Computed values

| Crystal | Space group | Case | Method | Remark | Result |
|---|---|---|---|---|---|
| zinc oxide (ZnO) | - | Bi at the Zn position (Bi<sub>Zn</sub>) | r²SCAN | this charge state isn't settled | bismuth Bader net charge at a total defect charge of +2 2.06 e |
| beta-gallium oxide | C2/m | Bi at the Ga position (Bi<sub>Ga</sub>), on the 4i site with 6 O neighbours at a mean 2.00 Å | r²SCAN | - | bismuth Bader net charge at a total defect charge of +2 2.65 e; bismuth Bader net charge at a total defect charge of +1 2.26 e; bismuth Bader net charge at a total defect charge of 0 1.99 e |
| indium arsenide (InAs) | - | Bi at the In position (Bi<sub>In</sub>) | r2SCAN+rVV10 | - | bismuth Bader net charge at a total defect charge of +2 0.63 e; bismuth Bader net charge at a total defect charge of +1 0.67 e |
| hexagonal lanthanum oxide | P-3m1 | Bi at the La position (Bi<sub>La</sub>) | r²SCAN | this charge state isn't settled | bismuth Bader net charge at a total defect charge of +2 2.49 e |
| zinc-blende GeSi | - | Bi at the Ge position (Bi<sub>Ge</sub>) | r²SCAN | - | bismuth Bader net charge at a total defect charge of +1 -0.20 e |
| 2H-MoTe2 | P63/mmc | Bi on Te's site | r2SCAN+rVV10 | - | bismuth Bader net charge at a total defect charge of -1 -0.04 e |
| Al<sub>7</sub>GaN<sub>8</sub> | Cm | Bi at the Ga position (Bi<sub>Ga</sub>), an ordered alloy | r²SCAN | this charge state isn't settled | bismuth Bader net charge at a total defect charge of -2 0.35 e |
| 4H-silicon carbide | - | Bi at the C position (Bi<sub>C</sub>), on the 2b site with 4 Si neighbours at a mean 1.88 Å | r²SCAN | - | bismuth Bader net charge at a total defect charge of +2 -1.16 e; bismuth Bader net charge at a total defect charge of +1 -1.51 e; bismuth Bader net charge at a total defect charge of 0 -1.49 e |
| HfZrO4 | P21 | Bi on Zr's site, an ordered alloy | r²SCAN | - | bismuth Bader net charge at a total defect charge of +1 2.62 e; bismuth Bader net charge at a total defect charge of -1 2.04 e |